Simulation summary

r²SCAN+rVV10 run on a free-standing (011) film of 8 cation layers cut from polar orthorhombic (Pca21) ZrO2, polar axis c, with 2 H2O taken up on each face per 38 Å² cell (remark: not checked against measurements; it may have no barrier to the lower form; only metastable) finished: cation interlayer relaxation Δd_7,8 vs. bulk (counted from the P+ surface) = -8.8 %
r²SCAN+rVV10 run on a free-standing (111) film of 8 cation layers cut from monoclinic (P21/c) Hf0.5Zr0.5O2, Hf and Zr in alternate planes, in-plane lattice relaxed, with areas as cut, bare (remark: this method missed its lab check) finished: Δd_7,8/d_bulk (cation layers counted from the higher-vacuum-level face) = 0.5 %
r²SCAN+rVV10 run on a free-standing (101) film of 8 cation layers cut from polar orthorhombic (Pca21) HfO2, polar axis c, with 3 HF taken up on each face per 36 Å² cell (remark: not checked against measurements; it may have no barrier to the lower form; only metastable) finished: cation interlayer relaxation Δd_7,8 vs. bulk (counted from the P+ surface) = 5.7 %